reaction HCOOH* → HCO* + OH* on Mo(110) precovered with 1.1 PhMe per nm², surface cell area 1.75 nm² / RPBE//rev-vdW-DF2 / ETS − EIS, with the adsorbed reactant as initial state: 0.35 eV / reverse activation barrier from the separately adsorbed products: 1.72 eV
the reaction Si2H6* → 2 SiH3* on Rh(111) precovered with 2.5 Me-amd per nm², 1.57 nm² cell, Me-amd: N,N'-dimethylacetamidinate / optB88-vdW//rev-vdW-DF2 (remark: the same calculation in rev-vdW-DF2 missed its lab check on clean surfaces' barriers; it may split as it lands; the path may rise further; only an estimate, as no saddle converged; further bonds break past the saddle) / ETS − EIS, with the adsorbed reactant as initial state: 0.03 eV
the reaction Ru(cymene)(chd)* → Ru(chd)* + cymene* on Ru(10-15) precovered with 5.9 O per nm², 1.69 nm² cell, chd: 1,3-cyclohexadiene, cymene: p-cymene / r²SCAN+rVV10//rev-vdW-DF2 (remark: the same calculation in rev-vdW-DF2 missed its lab check on clean surfaces' barriers; the layer rearranges into a higher form than its reference, and a lower one may exist; an adsorbate's ring lies on the surface, and has nearly left its metal; an adsorbed state may be short-lived; it may split as it lands; the barrier may be far too high, as the path may not begin at the reactant's lowest pose; the search may have missed a lower arrangement of the layer; the path may rise further; only an estimate, as no saddle converged) / ETS − EIS, with the adsorbed reactant as initial state: 0.88 eV
the reaction Ir(EtCp)* → Ir* + (EtCp)* on Ir(100) / RPBE//rev-vdW-DF2 (remark: DFT didn't follow the whole path) / ETS − EIS, with the adsorbed reactant as initial state: 1.88 eV
reaction CH3C(CH2)CH2* → tmm* + H* on Al/Ru-terminated RuAl(110), tmm: trimethylenemethane / r²SCAN+rVV10//rev-vdW-DF2 (remark: the same calculation in rev-vdW-DF2 missed its lab check; a stray imaginary mode, so a lower structure may lie near; the slab's lower magnetic state isn't used) / ETS − EIS, with the adsorbed reactant as initial state: 0.62 eV